the gas-phase addition RuOF4 + CH3OH → Ru(CH3O)(OH)F4 by transition-state theory with Eckart tunneling on PBE0-D3(BJ)//ωB97X-D3(BJ) (remark: not checked against measurements; spin-contaminated; needs a change of spin, so may be far slower; may be far slower at low pressure) -> log10 of the triplet-channel high-pressure limiting rate coefficient in cm³ molecule⁻¹ s⁻¹ at 100 °C -23.2, log10 of the triplet-channel high-pressure limiting rate coefficient in cm³ molecule⁻¹ s⁻¹ at 200 °C -21.1, log10 of the triplet-channel high-pressure limiting rate coefficient in cm³ molecule⁻¹ s⁻¹ at 300 °C -19.7, log10 of the triplet-channel high-pressure limiting rate coefficient in cm³ molecule⁻¹ s⁻¹ at 400 °C -18.7
free-standing HfO₂(111) (rhombohedral R3 parent phase, thickness of 3 cation layers), indexed on a 5.1 × 5.1 × 5.1 Å cell, bare, faces named by its polarization as cut by r²SCAN+rVV10 (remark: not checked against measurements; the film left that phase as it relaxed, and what it became depends on the search) -> mean cation–O bond length for 3-coordinate O on the positively polarized surface 2.21 Å, mean Bader charge of 3-coordinate oxygen at the positively polarised face -1.35 e, mean cation–O bond length for 4-coordinate O on the positively polarized surface 2.18 Å, mean Bader charge of 4-coordinate oxygen at the positively polarised face -1.34 e
low quartz (silica), B incorporated on the Si sublattice paired with the H interstitial, charge +1, spin 1/2, about C1 symmetry by PBEsol on HSE06 geometries (remark: HSE06, which gave the structure, may spread the hole too far) -> total spin-up minus spin-down population of the B atoms -0.01 electrons, total spin-up minus spin-down population of the H atoms 0.00 electrons, total spin-up minus spin-down population of the O atoms 1.02 electrons, total spin-up minus spin-down population of the Si atoms -0.01 electrons
gaseous PHBr2⁺, doublet, cation of: dibromophosphine by ωB97X-D3(BJ) -> ZPVE 0.316 eV
monoclinic V₂H (divanadium hydride) in C2/m, r2SCAN structure, axes b < a < c by LAK + Boltzmann transport with a constant mean free path (remark: the same calculation in r2SCAN missed its lab check; the lattice has imaginary phonons at 295 K in one or more functionals) -> direction-averaged ordinary low-field Hall coefficient RH at 295 K (negative for electrons) 1.52 ×10⁻¹⁰ m³/C
Al-doped rutile TiO₂ with 1 Al replacing Ti and 1 interstitial Li per 8 formula units, lowest arrangement found, stress-free, space group P1 by r²SCAN+rVV10 (remark: not checked against measurements) -> effective coordination number (ECN) of aluminum 5.7, maximum aluminum offset with respect to its site in the ideal structure 0.14 Å, maximum oxygen offset with respect to its site in the ideal structure 0.15 Å, average length of the bonds to lithium 1.906 Å, length of the shortest bond to any lithium atom 1.813 Å, effective coordination number (ECN) of lithium 4.7
amorphous SiOCN (hydrogen content 11 at.%, cell composition Si₄₀O₄₀N₁₈C₁₀H₁₄), reaction Si-O + NH3 → Si-NH2 + H-O of one molecule with one Si-O bond, lowest found in a search over such bonds by rev-vdW-DF2 on r²SCAN+rVV10 geometries (remark: barely checked against measurements; the glass is a bond-switching model; probably about 0.2 eV too low, to judge by coupled cluster on molecules) -> reaction barrier measured from the free molecule and the empty glass 0.17 eV
gaseous IrI(CO)2, name: dicarbonyliodoiridium by B2GP-PLYP-D3(BJ)//ωB97X-D3(BJ) (remark: not checked against measurements; probably a little low, as the bonds to iodine come out too short) -> vertical electron affinity EA_v 1.85 eV, VDE (anion) 2.73 eV
COH adsorbed on Si-terminated C49-TiSi2(021) (axes a < c < b) by rev-vdW-DF2 -> net Bader charge of the adsorbate -1.66 e, ΔWF on adsorption, 1.36 nm² per adsorbate -0.09 eV, wavenumber of the stiffest harmonic adsorbate mode 3574 cm^-1
MgO in Fm-3m, N on O's site, charge 0, spin 1/2, about D3d symmetry, nucleus: O with 6 Mg at 2.10 Å, 5.94 Å from the atom with the most spin, mean of 6 alike by r²SCAN on HSE06 geometries -> ¹⁷O CQ -0.06 MHz, integrated spin magnetization in the atom's Voronoi volume 0.002 electrons
non-crystalline In–Ga–Zn oxide with [In]:[Ga]:[Zn] = 3:1:2, In atom (bonded to 5 O; to 4 O without the defect; 2.48 Å from the defect) at interstitial H (charge -1; as a hydroxyl; nearest metals In at 2.4 Å, In at 2.5 Å, Ga at 2.6 Å, Zn at 2.7 Å and Zn at 2.8 Å) by DFT (r2SCAN) (remark: such values missed their lab check, which had only other elements; a learned potential made the glass; metals trap two of the electrons, and in HSE06 such forms are almost never as stable as charge +1) -> QCC C_Q for In-115 325 MHz, asymmetry parameter η of the electric field gradient tensor 0.49
the fcc Cu(111) / hcp Ru(0001) junction, mean of 3 small samples, listed from the bottom up, matched at 13:12 surface cells, strained by up to 1.4%, each crystal's close-packed rows turned from the last one's by 16°, with about 25% of the atoms exchanged at random between the two interfacial planes by r²SCAN + Landauer transport (remark: this method missed its lab check on sharp joins of pure metals; the mixing is imposed, and needn't be stable) -> AR 0.903 fΩ m²
neutral complex [Cu(NCS)(H₂O)₃] in water, distorted tetrahedral, singlet, ligand bound by 1 N; ligand, in any protonation state: thiocyanate by ωB97M-V/SMD//B3LYP-D4 with no outer waters -> energy of the highest occupied molecular orbital -8.099 eV, LUMO level (possibly a diffuse orbital) 0.549 eV, ΔE_solv (continuum model) -139.2 kJ/mol, μ 17.19 D
single Hf-for-Si substitution in the terminating Co/Si plane of CoSi(100) by BEEF-vdW on rescaled rev-vdW-DF2 geometries (remark: the same calculation in rev-vdW-DF2 missed its lab check on pure metals) -> segregation energy relative to the equivalent site 4.4 Å below the surface (negative if this site is favored) -0.86 eV
CH₃C(CH₂)NCH* → CH₂C(CH₂)NCH* + H* on the Si-terminated CoSi₂(111) surface by rev-vdW-DF2 (remark: not checked against measurements) -> reaction energy at infinite separation of the adsorbed species 0.09 eV
ZnO (zinc oxide), N incorporated on the O sublattice paired with N incorporated on the O sublattice, charge -1, spin 1/2, about Cs symmetry, nucleus: Zn with 1 N at 1.93 Å and 3 O at 2.00 to 2.02 Å, 1.93 Å from the atom with the most spin by hybrid DFT (HSE06) (remark: the isotropic part lacks core polarization) -> ⁶⁷Zn isotropic hyperfine interaction A_iso -16.6 MHz, Zn-67 anisotropic HFCC A_dip (A∥ = A_iso + 2A_dip) 1.19 MHz
Cl-decorated O vacancy near the interface of amorphous HfO₂ on amorphous In₂O₃, 5.4 Å into the amorphous HfO2 from interface 1 by hybrid DFT (HSE06) (remark: one site in one model; shallow levels aren't counted) -> charge state stable throughout the band gap of amorphous In₂O₃ 1 e
orthorhombic (Pca2_1) Hf₀.₅Zr₀.₅O₂(001) ferroelectric capacitor with Mo-terminated MoN(0001) electrodes at zero bias, 8 cation planes thick, ordered alloy, NiAs-type MoN strained to fit the film, abrupt single-domain model, polarization counted from cubic fluorite by PBEsol with a finer k-mesh on r²SCAN+rVV10 geometries (remark: the same calculation in r2SCAN+rVV10 missed its lab check; the electrode is strained by up to 8.1%; includes any change in the interface's bonding) -> ΔΦB for electrons (P away from electrode − P toward electrode) -0.68 eV
a-InGaZnO (In:Ga:Zn = 2:1:1) with one O atom replaced by Cl, at an O site originally bonded to Ga at 1.83 Å, Ga at 1.84 Å, Zn at 2.03 Å, Fermi level at the conduction band minimum, against ½Cl2 and ½O2 by HSE06 (relaxed in HSE06) (remark: a learned potential made the glass; not checked against measurements; one site in one model) -> formation energy at charge +1 2.16 eV, formation energy at charge -1 3.75 eV
non-crystalline In–Ga–Zn oxide with [In]:[Ga]:[Zn] = 5:1:3, In atom (bonded to 5 O; 3.89 Å from the defect) at an O vacancy holding two H (charge +2; as one H on metal and a hydroxyl; the missing O was bonded to 2 In and 1 Zn; nearest metals In at 2.0 Å, In at 2.1 Å, Zn at 2.3 Å, In at 3.2 Å and Zn at 3.3 Å) by HSE06 on r²SCAN geometries (remark: such values missed their lab check, which had only other elements; a learned potential made the glass) -> QCC C_Q for In-115 160 MHz
gaseous ZnCl(OSiH3)⁺, doublet, cation of: chloro(siloxo)zinc by ωB97X-D3(BJ) -> ZPVE 0.733 eV, highest ν_harm 2341 cm^-1
amorphous MoO3 with 4.1 OH per nm² (a model of molybdenum's native oxide), carrying the product of O-H* + MoO2Cl2 → O-MoO2Cl* + HCl, reaction MoO2Cl* + H2 → MoHO2* + HCl, 1.46 nm² cell by rev-vdW-DF2//r²SCAN+rVV10 (remark: not checked against measurements; one patch of a glass that a learned potential made; the precursor's own reaction is doubtful) -> energy of the adsorbed products relative to the separated reactants 0.95 eV, reaction energy to the fully separated products, referenced to the separated reactants 1.23 eV, ΔE_rxn (separated reactants → separated products, surface annealed) 1.09 eV, byproduct desorption energy, E_des 0.27 eV
cuprite (cuprous oxide), F incorporated on the O sublattice by r²SCAN with HSE06 band edges (remark: spin-orbit coupling matters here, and is left out; may be too deep; the carriers probably lie mostly on the host's atoms; this method missed its lab check) -> trap level Et − Ev (0/-1) 0.99 eV, trap depth Ec − Et (0/-1) 1.04 eV
amorphous In-Ga-Zn oxide (In:Ga:Zn = 2:1:2), O atom (neighbours Zn at 1.88 Å (which has 3 O), In at 2.06 Å (4 O), In at 2.13 Å (6 O); 2.95 Å from the defect) at an O vacancy (charge +1; the missing O was bonded to 1 In, 1 Ga and 1 Zn; nearest metals Zn at 1.8 Å, In at 1.9 Å, Ga at 2.4 Å, Zn at 3.0 Å and In at 3.3 Å) by DFT (r2SCAN) (remark: not checked against measurements; a learned potential made the glass; this form is never the stable one in HSE06) -> ¹⁷O isotropic hyperfine coupling constant -66.0 MHz, principal value of A(¹⁷O) with the smallest magnitude -48.0 MHz, intermediate-magnitude principal component of the oxygen-17 hyperfine interaction -48.0 MHz, ¹⁷O hyperfine principal value (largest in magnitude) -101 MHz
adsorbed HfBr₄ on bare W(110), coverage 0.88 per nm², intact by rev-vdW-DF2 (remark: at best metastable, as a reacted form is lower in r2SCAN+rVV10) -> shortest bond from adsorbate Hf to surface W 2.55 Å
InGaZnO4 in P2/m, vacancy of Ga, with its cations ordered, in its lowest form at each charge by DFT (r2SCAN) (remark: a doubtful state; not checked against measurements) -> trap level Et − Ev (0/-3) 0.66 eV, pressure coefficient of the (0/-3) transition level relative to the valence band maximum -1 meV/GPa, ∂(E_CBM − ε(0/-3))/∂P 21 meV/GPa
β-Ga2O3 in C2/m, Cr on Ga's site, on the Ga site with 6 O neighbours at a mean 2.00 Å, net spin 1 μB at charge +2 and 2 μB at charge +1, in a metastable form at charge +2 by DFT (r2SCAN) (remark: may be a broken-symmetry spin state; the carrier changes its orbital on the way; one charge would lose its carrier to a band; the host also self-traps holes; from an extrapolated curve; such barriers missed their lab check, and real ones can be far lower) -> Marcus barrier height for hole trapping at the defect with charge +1 0.31 eV
antipolar orthorhombic Hf₀.₅Zr₀.₅O₂ (Pbca) with 12.5 cat.% Y, 6.25 cat.% Ce and charge-compensating oxygen vacancies (3.12% of O sites), stress-free, one quasi-random Hf13Zr13Y4Ce2O62 cell by HSE06 on r²SCAN+rVV10 geometries (remark: not checked against measurements; the polar phase is strongly distorted; a more distorted form of the stress-free polar phase is lower) -> energy of the highest filled state with respect to the polar Pca2_1 phase's, with the anions as the alignment reference -0.10 eV, ΔE_CBM vs polar Pca21 phase (anion alignment) -0.71 eV
tetragonal (P42/nmc) ZrO₂ co-doped with Y on 3.12% and Ga on 3.12% of the cation sites, with compensating vacancies on 1.56% of the O sites, stress-free, one quasi-random Zr30YGaO63 cell by DFT (PBEsol) (remark: not checked against measurements) -> pseudocubic short-axis length 5.073 Å, second-longest pseudocubic lattice parameter 5.077 Å, largest pseudocubic lattice parameter 5.165 Å
L21 Cu₂HfAl, (111) top surface, current in that plane and perpendicular to [10-1], single crystal with fully diffuse surfaces by r²SCAN + a Boltzmann size-effect model (remark: not checked against measurements; its bulk resistivity comes from a calculation that missed its lab check) -> square-wire resistivity at 295 K and 5 nm linewidth 37.0 uOhm cm, square-wire resistivity at 295 K and 10 nm linewidth 24.5 uOhm cm, square-wire resistivity at 295 K and 20 nm linewidth 18.4 uOhm cm
the gas-phase dissociative ionization e⁻ + InMe(NHtBu) → In(NHtBu)⁺ + CH3 + 2 e⁻ by ωB97M-V//ωB97X-D3(BJ) (remark: not checked against measurements) -> thermochemical onset at 0 K 7.97 eV
gaseous GaHMeCl, name: chlorohydrido(methyl)gallium by ωB97X-D3(BJ) -> Ga–H distance (center to ligand) 1.555 Å, Ga-C internuclear distance 1.950 Å, Ga-Cl internuclear distance 2.158 Å, C–Ga–Cl valence angle 115 °, C–Ga–H valence angle 131 °, Cl–Ga–H valence angle 114 °